Simulation summary

Q: What does PBEsol+DMFT give for tetragonal Pt-Ni-Cu compound Pt₅Ni₄Cu in No. 123?
A: The maximum dynamically screened moment of a d shell in the paramagnetic state is 0.363 μ_B, the largest instantaneous d-shell magnetic moment is 1.069 μ_B and the ratio of the quasiparticle effective mass to the band mass is 1.578.

Q: What does PBEsol+DMFT give for C15 TaCr₂?
A: The maximum dynamically screened moment of a d shell in the paramagnetic state is 0.192 μ_B and the largest instantaneous d-shell magnetic moment is 1.971 μ_B.